First-principles data

EuRu4Sb12 [Im-3], ruthenium-99 Mössbauer spectra by r2SCAN meta-GGA -> Ru Mössbauer isomer shift with respect to ruthenium metal -0.51 mm/s, Ru quadrupole interaction eQV_zz 0.46 mm/s, zz component of the Ru electric-field-gradient tensor in its principal axis system 5.89 ×10²¹ V/m², Ru quadrupolar asymmetry parameter η_Q 0.00
Cd2MgO6Ru [P21/c], ruthenium-99 Mössbauer spectra by r2SCAN meta-GGA -> Ru Mössbauer isomer shift with respect to ruthenium metal 0.29 mm/s, Ru quadrupole interaction eQV_zz 0.15 mm/s, zz component of the Ru electric-field-gradient tensor in its principal axis system 1.88 ×10²¹ V/m², Ru quadrupolar asymmetry parameter η_Q 0.20
CuIrRu [P4/nmm], ruthenium-99 Mössbauer spectra by r2SCAN meta-GGA -> Ru Mössbauer isomer shift with respect to ruthenium metal -0.04 mm/s, Ru quadrupole interaction eQV_zz -0.17 mm/s, zz component of the Ru electric-field-gradient tensor in its principal axis system -2.18 ×10²¹ V/m², Ru quadrupolar asymmetry parameter η_Q 0.00
Y10RuCd3 [P63/mmc], 99Ru Mössbauer spectrum by r2SCAN meta-GGA -> Ru Mössbauer isomer shift with respect to ruthenium metal 0.34 mm/s, Ru quadrupole interaction eQV_zz 0.88 mm/s, zz component of the Ru electric-field-gradient tensor in its principal axis system 11.3 ×10²¹ V/m², Ru quadrupolar asymmetry parameter η_Q 0.00
filled skutterudite P12Ru4Th, ruthenium-99 Mössbauer spectra by r2SCAN meta-GGA -> Ru Mössbauer isomer shift with respect to ruthenium metal -0.18 mm/s, Ru quadrupole interaction eQV_zz 0.26 mm/s, zz component of the Ru electric-field-gradient tensor in its principal axis system 3.38 ×10²¹ V/m², Ru quadrupolar asymmetry parameter η_Q 0.00
Hf3Ru [Immm], ruthenium-99 Mössbauer spectra by r2SCAN meta-GGA -> Ru Mössbauer isomer shift with respect to ruthenium metal 0.01 mm/s, Ru quadrupole interaction eQV_zz -0.32 mm/s, zz component of the Ru electric-field-gradient tensor in its principal axis system -4.14 ×10²¹ V/m², Ru quadrupolar asymmetry parameter η_Q 0.52
Co7Ru [Fm-3m], ruthenium-99 Mössbauer spectra by r2SCAN meta-GGA -> Ru Mössbauer isomer shift with respect to ruthenium metal 0.03 mm/s, Ru quadrupole interaction eQV_zz 0.00 mm/s
CaGa3Ru2 [Cmcm], ruthenium-99 Mössbauer spectra by r2SCAN meta-GGA -> Ru Mössbauer isomer shift with respect to ruthenium metal -0.43 mm/s, Ru quadrupole interaction eQV_zz -0.79 mm/s, zz component of the Ru electric-field-gradient tensor in its principal axis system -10.2 ×10²¹ V/m², Ru quadrupolar asymmetry parameter η_Q 0.00
Co5RuAl6 [Cmmm], 99Ru Mössbauer spectrum by r2SCAN meta-GGA -> Ru Mössbauer isomer shift with respect to ruthenium metal -0.30 mm/s, Ru quadrupole interaction eQV_zz -0.09 mm/s, zz component of the Ru electric-field-gradient tensor in its principal axis system -1.11 ×10²¹ V/m², Ru quadrupolar asymmetry parameter η_Q 0.51
BGa2Mg3Ru3 [P-62m], ruthenium-99 Mössbauer spectra by r2SCAN meta-GGA -> Ru Mössbauer isomer shift with respect to ruthenium metal -0.43 mm/s, Ru quadrupole interaction eQV_zz 0.11 mm/s, zz component of the Ru electric-field-gradient tensor in its principal axis system 1.41 ×10²¹ V/m², Ru quadrupolar asymmetry parameter η_Q 0.04
Ge2In3RuY3 [P-62m], ruthenium-99 Mössbauer spectra by r2SCAN meta-GGA -> Ru Mössbauer isomer shift with respect to ruthenium metal -0.46 mm/s, Ru quadrupole interaction eQV_zz 0.38 mm/s, zz component of the Ru electric-field-gradient tensor in its principal axis system 4.95 ×10²¹ V/m², Ru quadrupolar asymmetry parameter η_Q 0.00
Sc3RuAl3Sn2 [P-62m], 99Ru Mössbauer spectrum by r2SCAN meta-GGA -> Ru Mössbauer isomer shift with respect to ruthenium metal -0.14 mm/s, Ru quadrupole interaction eQV_zz -0.04 mm/s, zz component of the Ru electric-field-gradient tensor in its principal axis system -0.52 ×10²¹ V/m², Ru quadrupolar asymmetry parameter η_Q 0.00
MgRu2Y3 [P4/mmm], ruthenium-99 Mössbauer spectra by r2SCAN meta-GGA -> Ru Mössbauer isomer shift with respect to ruthenium metal -0.11 mm/s, Ru quadrupole interaction eQV_zz 0.16 mm/s, zz component of the Ru electric-field-gradient tensor in its principal axis system 2.11 ×10²¹ V/m², Ru quadrupolar asymmetry parameter η_Q 0.00
IrLaRuSi2 [I-4m2], ruthenium-99 Mössbauer spectra by r2SCAN meta-GGA -> Ru Mössbauer isomer shift with respect to ruthenium metal -0.35 mm/s, Ru quadrupole interaction eQV_zz 0.02 mm/s, zz component of the Ru electric-field-gradient tensor in its principal axis system 0.32 ×10²¹ V/m², Ru quadrupolar asymmetry parameter η_Q 0.00
MoRuTi2 [P4/mmm], ruthenium-99 Mössbauer spectra by r2SCAN meta-GGA -> Ru Mössbauer isomer shift with respect to ruthenium metal 0.06 mm/s, Ru quadrupole interaction eQV_zz 0.24 mm/s, zz component of the Ru electric-field-gradient tensor in its principal axis system 3.05 ×10²¹ V/m², Ru quadrupolar asymmetry parameter η_Q 0.00
In3RuSc2 [P63/mmc], ruthenium-99 Mössbauer spectra by r2SCAN meta-GGA -> Ru Mössbauer isomer shift with respect to ruthenium metal -0.55 mm/s, Ru quadrupole interaction eQV_zz -0.13 mm/s, zz component of the Ru electric-field-gradient tensor in its principal axis system -1.71 ×10²¹ V/m², Ru quadrupolar asymmetry parameter η_Q 0.00